Calculated properties

## tetragonal BaSr2CaO4 (P4/mmm, no. 123)
r²SCAN results
remark: doubtful: the cell and its end members may not have kept one structure
energy of mixing from BaSr3O4 and BaCa3O4 in the Pm-3m structure: 15.55 meV/atom